Calculated properties

formula, space group, system, theory, remark, result
chalcopyrite silver gallium diselenide, -, "Nb substituting for Ga, substituted fraction x = 1/8", MACE-MPA-0 (machine-learned potential), -, substitution energy 0.73 eV
monoclinic Na2ScSbS4, P2/m, -, DFT-PBEsol, -, calculated density 3.362 g cm⁻³; average nearest-neighbor distance ⟨dNN⟩ 2.682 Å; lattice parameter along the a axis 6.712 Å; lattice parameter b 3.823 Å; unit-cell parameter c 6.916 Å; conventional-cell β 108.4 degrees
monoclinic La2CuSi2, C2/m, -, PET-OMAD-S (machine-learned potential), -, volume 21.6 A^3/atom
tetragonal Hf3TaMn2Au18, I4mm, -, DFT-PBEsol, -, mean density of states in a window of roughly ±0.4 eV centred on EF 0.899 states/eV per atom; spin polarization P close to the Fermi level -15.98 %; highest spin moment of any atom 4.247 μ_B; energy relative to the composition-weighted average of Hf2MnAu9 and Ta2MnAu9 in their P4/mmm forms -1.257 meV atom⁻¹
rhombohedral TiIr2RhAl4, R-3m, "(11-20) facet, 10.7 Å thick film", DFT-PBEsol, not the ground state, theoretical energy gap 0.00 eV
orthorhombic ScZrTiNbC4, Imma, -, DFT (r2SCAN), -, calculated density 5.771 g cm⁻³; average nearest-neighbor distance ⟨dNN⟩ 2.260 Å; lattice parameter along the a axis 6.434 Å; lattice parameter b 9.048 Å; unit-cell parameter c 6.426 Å; average distance between Zr and its 6 nearest neighbours 2.270 Å
tetragonal Au8AgZn5, I-4, "Mg substituting for Zn (site 1 of 2), substituted fraction x = 1/10", DFT-PBEsol, -, substitution energy -0.50 eV
ZrV5Ir2, P-4m2, -, DFT (LDA), -, mean density of states in a window of roughly ±0.4 eV centred on EF 0.875 states/eV per atom
orthorhombic Mg3Ag3Zn2, Immm, "(100) facet, 5.0 Å thick film", DFT (r2SCAN), -, average nearest-neighbor distance ⟨dNN⟩ 2.732 Å; slab thickness between the outermost nuclei 3.461 Å; shortest interatomic distance d_min 2.644 Å
Hf3Zr2CN4, I4/mmm, "(110) surface, 9.1 Å film", DFT-PBEsol, -, average nearest-neighbor distance ⟨dNN⟩ 2.175 Å; slab thickness between the outermost nuclei 6.990 Å; shortest interatomic distance d_min 2.071 Å
orthorhombic ScIrGa, Pnma, "(100) facet, 9.5 Å thick film", DFT (r2SCAN), -, specific surface energy 1.57 J m⁻²
tetragonal Mg2ZrTiO6, P4mm, "vanadium substituting for Ti, substituted fraction x = 1/4", DFT (r2SCAN), -, substitution energy 2.02 eV
monoclinic CaMgCu, P2_1/c, "(110) facet, 8.3 Å thick film", DFT-PBEsol, -, specific surface energy 0.92 J m⁻²
triclinic Au13Cu2, P-1, -, SG4, doubtful, mean density of states in a window of roughly ±0.4 eV centred on EF 0.271 states/eV per atom
monoclinic ordered Mg0.25Zn0.75O, Cc, "neutral Zn self-interstitial, 32-atom cell, chemical potentials of the pure elements", DFT (r2SCAN), -, ΔEf 4.00 eV
tetragonal Ca3PClI2, P4/mmm, -, WC, -, incompressibility 37 GPa